compound  theory  slope of the stacking-fault energy [mJ/m² per at.%]  stacking-fault energy of the pure metal [mJ/m²]  volume added per dissolved atom [Å³]
tantalum in copper  r²SCAN  -0.376  51.1  7.86